With HSE06, we obtain for a defect pair of interstitial F and Si-site B in 4H-SiC (4H polytype, charge -1, spin 1/2, on the quasi-cubic site of Si, about C1 symmetry, nucleus: F with 1 B at 1.39 Å, part of the defect, 1.9 Å from the atom with the most spin) (remark: this charge is never the stable one) a net spin on the atom (in its Voronoi cell) of 0.077 electrons, a net s spin on the atom (in its PAW sphere) of 0.012 electrons and a net p spin on the atom (in its PAW sphere) of 0.053 electrons.
Calculations on Ga on Si's site next to interstitial Co in diamond cubic Si in Fd-3m (charge 0, spin 1, about C3v symmetry, nucleus: Si with 4 Si at 2.35 to 2.36 Å, 4.49 Å from the atom with the most spin, mean of 6 alike) with DD-PBE0 on HSE06 geometries yield a net spin on the atom (in its Voronoi cell) of 0.011 electrons.